First-principles data

Compound  Space group  Functional  Result  experiment
NdNiBr  No. 164  r2SCAN+rVV10  density 6.19 g/cm³; energy above competing phases 13 meV/atom  -
CeFe2GeC  No. 63  DFT (r2SCAN)  density 7.52 g/cm³; energy above competing phases 12 meV/atom; cohesive energy 5.29 eV/atom; states at Fermi level 0.18 per eV per atom  -
Hf2TiO6  No. 15  DFT (r2SCAN)  density 8.15 g/cm³; energy above competing phases 46 meV/atom; cohesive energy 7.43 eV/atom  -
Os2Be2Al  P4/mbm  OFR2  density 12.82 g/cm³; states at Fermi level 0.49 per eV per atom  -
Sc3Mo4  No. 139  DFT (PBEsol)  density 6.80 g/cm³; energy above competing phases 14 meV/atom; states at Fermi level 0.92 per eV per atom  -
GeAs4O12  No. 60  DFT (r2SCAN)  density 3.51 g/cm³; energy above competing phases 86 meV/atom; cohesive energy 4.15 eV/atom  -
anti-bixbyite beryllium nitride  -  r2SCAN+rVV10  density 2.75 g/cm³; energy above competing phases -1242 meV/atom; cohesive energy 5.51 eV/atom  density 2.71 g/cm³ (cubic)
HgGa2Se3  C2/m  DFT (r2SCAN)  density 5.87 g/cm³; energy above competing phases 73 meV/atom; cohesive energy 2.80 eV/atom  -
Mg2PtSi2  C2/m  DFT (r2SCAN)  density 5.84 g/cm³; energy above competing phases 9 meV/atom; cohesive energy 4.21 eV/atom; states at Fermi level 0.25 per eV per atom  -
Na2MnTeO6  No. 146  r2SCAN+U  density 4.50 g/cm³; energy above competing phases 8 meV/atom  -
Cr3AlC2 MAX phase  -  DFT (PBEsol)  density 5.70 g/cm³; energy above competing phases 80 meV/atom; states at Fermi level 0.78 per eV per atom  -
Sc5Pt2Sb  No. 140  DFT (r2SCAN)  density 7.25 g/cm³; energy above competing phases 24 meV/atom; cohesive energy 5.29 eV/atom; states at Fermi level 0.73 per eV per atom  -
La3Ga3Al  No. 44  r2SCAN+rVV10  density 5.89 g/cm³; energy above competing phases 7 meV/atom; cohesive energy 4.33 eV/atom; states at Fermi level 0.52 per eV per atom  -
Hf4C3O  No. 65  DFT (r2SCAN)  density 12.94 g/cm³; energy above competing phases 25 meV/atom; cohesive energy 7.98 eV/atom; states at Fermi level 0.20 per eV per atom  -
Ba4Pd5PtP6  No. 71  DFT (r2SCAN)  density 7.33 g/cm³; energy above competing phases 66 meV/atom; cohesive energy 4.36 eV/atom; states at Fermi level 0.31 per eV per atom  -
RuB2  Pmmn  DFT (r2SCAN)  density 7.58 g/cm³; energy above competing phases -14 meV/atom; cohesive energy 6.54 eV/atom; states at Fermi level 0.18 per eV per atom  density 7.567 g/cm³ (X-ray)